| crystal | case | theory | remark | result |
|---|---|---|---|---|
| low-density a-InGaZnO4 model with ρ = 5.24 g·cm⁻³ | In atom (bonded to 5 O at 2.10 to 2.25 Å), pristine structure from quench run 1 | r2SCAN | such values missed their lab check, which had only other elements; a learned potential made the glass | ¹¹⁵In quadrupolar coupling constant C_Q 227 MHz; quadrupolar asymmetry parameter ηQ 0.51 |
| a-SiO2 with an OH site density of 4.1 sites/nm² | reaction [C2H3O2]* + Ru(dmbd)(CO)3 → [C2H3O2]Ru(dmbd)(CO)2* + CO (Ru(dmbd)(CO)3 = tricarbonyl(2,3-dimethylbutadiene)ruthenium) at a full inhibitor layer of acetic acid (bound by AcOH + OH* → C2H3O2* + H2O; 3.4 per nm²), 1.45 nm² surface unit cell, gas-phase pressure of 10 Pa | transition-state theory on ωB97M-V//r2SCAN+rVV10 | not checked against measurements; an unconfirmed saddle; one patch of a glass that a learned potential made; the slab has a lower form; with estimated vibrations | log10 of the site-normalised net rate (s⁻¹) at 150 °C, parallel reactions not considered -11.2; log10 of the site-normalised net rate (s⁻¹) at 250 °C, parallel reactions not considered -9.2; log10 of the site-normalised net rate (s⁻¹) at 350 °C, parallel reactions not considered -7.7 |